HSEsol predicts that a sheet of HfS2 has a calculated direct band gap of 2.934 eV.

hybrid DFT (HSE06) gives SnZrS4 (P2/m, No. 10) (ε = +2% along [001], all other strain components zero) a calculated direct band gap of 1.234 eV.

HSE06@PBE gives PbSrCl4 (R-3m, No. 166) (ε = +4.5% along [11-20], all other strain components zero) a calculated direct band gap of 5.258 eV.

PBE0 gives Ga2CS (P3m1, No. 156) a calculated direct band gap of 3.051 eV.